Computed values

a shorted capacitor of polar (Pca21) Hf0.5Zr0.5O2 (001) between Mo(110) electrodes, 8 cation planes thick, ordered alloy, bcc Mo strained to fit the film, abrupt single-domain model, polarization counted from cubic fluorite, with Zr in place of all the outermost cations at its top interface, polarized toward the top interface, at the interface that the polarization points away from; r2SCAN+rVV10 (remark: not checked against measurements); area-normalised count of contacts from film zirconium to electrode molybdenum: 13.9 per nm²; d<sub>min</sub>(Zr_film–Mo_electrode): 2.95 angstrom; average Zr(film)–Mo(electrode) bond length: 3.43 angstrom